DFT results

crystal & space group & method & remark & transverse speed of sound in a polycrystal [km/s] & elastic Debye temperature [K] \\
\hline
BaSrBi2O2S3 & Cm & GGA-PBEsol & - & 1.984 & 231.1 \\
SrYPtGa & Amm2 & HSE06 & - & 1.819 & 203.3 \\
rhombohedral La3Au3BiSbPH3 & R3, rhombohedral & GGA-PBEsol & - & 2.080 & 256.1 \\
orthorhombic BaSrZnAs2 & Cmc21, orthorhombic & r²SCAN & - & 2.239 & 241.3 \\
orthorhombic AgPt3 & Pmmm, orthorhombic & GGA-PBEsol & - & 1.794 & 242.8 \\
Sc2MnAuC & P4/mmm & HSE06 & not the ground state & 3.270 & 423.8 \\
orthorhombic Al2TaAsO8 & Cmmm, orthorhombic & HSE06 & - & 4.798 & 746.3 \\
MgZn2CdTeSSe2 & Pm & PET-MAD-S 1.6+D3(BJ) (machine-learned potential) & - & 2.109 & 240.0 \\
monoclinic Fr6H2BrCl3 & Cm, monoclinic & GGA-PBEsol & - & 1.065 & 102.5 \\
Rb2SnGeSbBi & Cm & GGA-PBEsol & - & 1.603 & 159.8 \\
orthorhombic Cs4Na2Li2Te3Se & Fmm2, orthorhombic & PET-OMat-S (machine-learned potential) & - & 1.415 & 140.1 \\
Ba2CaBi2 & P-3m1 & r²SCAN & - & 1.202 & 114.7 \\
monoclinic CaCdH2O2F2 & Pm, monoclinic & SevenNet-0 (machine-learned potential) & - & 2.538 & 366.3 \\
tetragonal Cr3FeAl4 & P4/mmm, tetragonal & r²SCAN & not the ground state & 3.866 & 536.6 \\
rhombohedral Ga6AlN7 & R3m, rhombohedral & GGA-PBEsol & - & 4.327 & 639.2 \\
tetragonal Fe2Ni3Ag & P4/mmm, tetragonal & r²SCAN & doubtful: it relaxed to a cell whose proportions differ from the given one's by over 8% & 2.387 & 347.0 \\